DFT results

When triclinic HfLa3LiO9Ti (No. 1) is calculated with r²SCAN, the shear elastic modulus is 70 GPa and the elastic modulus is 175 GPa.
We ran r2SCAN+rVV10 on cubic N2O6Sn (No. 198) and found that its E_form is -0.6 eV atom⁻¹.
We ran r²SCAN on hexagonal BeCN2 (No. 185) and found that its E_form is -0.6 eV atom⁻¹.
When orthorhombic CN4V2 (No. 36) is calculated with r²SCAN, the shear elastic modulus is 12 GPa and the elastic modulus is 34 GPa.